DFT results

β-Si3N4(0001) with 6.0 OH and 6.0 NH per nm², etch step (*N)2SiF2 + HF(g) + NH3(g) → (*N)SiF3 + *NH + NH3(g) (HF breaking the Si-N back bond, with NH3 as the proton's relay; once the site has reacted with 1 HF; the site also has a dative bond to *NH2), 1.50 nm² cell by rev-vdW-DF2//r²SCAN+rVV10 (remark: not checked against measurements; the surface is metastable, as it has a lower form) -> reaction energy from separated reactants to separated products -0.68 eV, ΔE (separated reactants → adsorbed products) -1.30 eV
reaction Al(CH3CH(CH2)CH3)2(Cp)* → Al(CH3CH(CH2)CH3)2* + (Cp)* on Al-terminated Al3Ti(110) by r²SCAN+rVV10//rev-vdW-DF2 (remark: this method puts whole depositions too far uphill) -> ΔE_rxn (species adsorbed separately) -0.82 eV
AlHCl(a) → AlH(a) + Cl(a) on CoAl(110)-Al/Co by RPBE//rev-vdW-DF2 (remark: this method puts whole depositions too far uphill) -> ΔE_rxn (species adsorbed separately) 0.86 eV
surface decomposition of CH3CC* to CH2CC* + H* on the Si termination of CoSi2(111) by RPBE//rev-vdW-DF2 (remark: not checked against measurements) -> ΔE_rxn (species adsorbed separately) 0.52 eV